{"formula": "bare wurtzite ZnO(10-10)", "case": "S atom (in SH; bonded to H, and to 2 Zn of the surface) of reacted H2S (split into SH (on Zn) and H (on O)), coverage 0.75 per nm²", "xc": "r2SCAN ΔSCF on r2SCAN+rVV10 geometries", "remark": "its lab check passed, but had no case like this; other products may be lower", "S 2p3/2 binding energy (referenced to the vacuum level of the adsorbate-free surface, calibrated to one measured line) [eV]": 167.65}
{"formula": "pristine am-Al2O3 surface", "case": "S atom (in C2H5S; bonded to C, and to Al of the surface) of reacted EtSH (split into C2H5S (on Al) and H (on O)), coverage 0.90 per nm²", "xc": "HSE06 ΔSCF on r2SCAN+rVV10 geometries", "remark": "its lab check passed, but had no case like this; one small patch, and a learned potential made the glass; other products may be lower", "S 2p3/2 binding energy (referenced to the vacuum level of the adsorbate-free surface, calibrated to one measured line) [eV]": 167.01}
{"formula": "zinc-blende ZnS(110), with one H2S for each top Zn, a third of them split into SH and H", "case": "surface S atom (bonded to H and Zn, and to Al of the adsorbate; donating an H bond to S; level with the adsorbate-free surface's top heavy atom; one of 2 alike) beside the adsorbed product of the step S-H* + AlMe3 → S-AlMe2* + CH4, coverage 0.82 per nm²", "xc": "PBEsol ΔSCF on r2SCAN+rVV10 geometries", "remark": "its lab check passed, but had no case like this; the surface is metastable, as it has a lower form; the product may have lower forms", "S 2p3/2 binding energy (referenced to the vacuum level of the adsorbate-free surface, calibrated to one measured line) [eV]": 167.19, "S 2p3/2 core-level shift with respect to the substrate line [eV]": 0.71}
{"formula": "hydroxylated bixbyite In2O3(111), with 3.4 bridging OH per nm²", "case": "S atom (in SH; bonded to H, and to 2 In of the surface) of the adsorbed product of the step OH* + H2S → SH* + H2O, coverage 0.56 per nm²", "xc": "r2SCAN ΔSCF on r2SCAN+rVV10 geometries", "remark": "its lab check passed, but had no case like this; the product may have lower forms", "S 2p3/2 binding energy (referenced to the vacuum level of the adsorbate-free surface, calibrated to one measured line) [eV]": 166.46}
{"formula": "SH- and H-passivated Ge(100)-2×1 (one of each per dimer, SH lining one side of the row and H the other)", "case": "surface S atom (bonded to Ge, and to Hf of the adsorbate; accepting an H bond from S; 0.1 Å below the adsorbate-free surface's top heavy atom) beside the adsorbed product of the step S-H* + Hf(NMe2)4 → S-Hf(NMe2)3* + HNMe2, coverage 0.78 per nm²", "xc": "PBEsol ΔSCF on r2SCAN+rVV10 geometries", "remark": "its lab check passed, but had no case like this; the product may have lower forms", "S 2p3/2 binding energy (referenced to the vacuum level of the adsorbate-free surface, calibrated to one measured line) [eV]": 166.11}
{"formula": "clean (111) surface of aluminum", "case": "S atom (in F3S, which has no bond to the surface; bonded to 3 F) of reacted SF6 (split into F3S (with no bond to the surface) and 3 × F (on Al)), coverage 0.91 per nm²", "xc": "RPBE ΔSCF on r2SCAN+rVV10 geometries", "remark": "its lab check passed, but had no case like this; other products may be lower; a charge-transfer final state, so the main line may lie higher", "S 2p3/2 BE (vs. E_F, one-point calibration to experiment) [eV]": 166.38}
{"formula": "F-terminated monoclinic HfO2(001) (7.6 bridging F/nm²)", "case": "S atom (bonded to 2 H, and to Hf of the surface; donating an H bond to O) of intact adsorbed H2S, coverage 0.95 per nm²", "xc": "r2SCAN ΔSCF on r2SCAN+rVV10 geometries", "remark": "its lab check passed, but had no case like this; one of several forms of this termination; the surface is metastable, as it has a lower form", "S 2p3/2 binding energy (referenced to the vacuum level of the adsorbate-free surface, calibrated to one measured line) [eV]": 169.86}
{"formula": "clean (110) surface of tungsten", "case": "S atom (bonded to 4 W of the surface) of reacted SOCl2 (split into S (on W), O (on W) and 2 × Cl (on W)), coverage 0.88 per nm²", "xc": "PBEsol ΔSCF on r2SCAN+rVV10 geometries", "remark": "its lab check passed, but had no case like this; other products may be lower", "S 2p3/2 BE (vs. E_F, one-point calibration to experiment) [eV]": 162.09}
{"formula": "clean (110) surface of molybdenum", "case": "S atom (bonded to 4 Mo of the surface) of adsorbed atomic S, coverage 0.89 per nm²", "xc": "r2SCAN ΔSCF on r2SCAN+rVV10 geometries", "S 2p3/2 BE (vs. E_F, one-point calibration to experiment) [eV]": 161.61}
{"formula": "hydroxylated anatase TiO2(001), with 4.7 terminal OH per nm²", "case": "S atom (in CH3O3S; bonded to 3 O and C) of reacted MeSO3H (split into CH3O3S (on Ti) and H (on O)), coverage 0.78 per nm²", "xc": "r2SCAN ΔSCF on r2SCAN+rVV10 geometries", "remark": "its lab check passed, but had no case like this; the real surface's full reconstruction is left out; other products may be lower", "S 2p3/2 binding energy (referenced to the vacuum level of the adsorbate-free surface, calibrated to one measured line) [eV]": 174.20}
{"formula": "Ru(0001), with a quarter layer of O in hcp hollows (2×2)", "case": "S atom (bonded to 2 O, and to 2 Ru of the surface) of intact adsorbed SO2, coverage 0.99 per nm²", "xc": "PBEsol ΔSCF on r2SCAN+rVV10 geometries", "S 2p3/2 BE (vs. E_F, one-point calibration to experiment) [eV]": 164.86}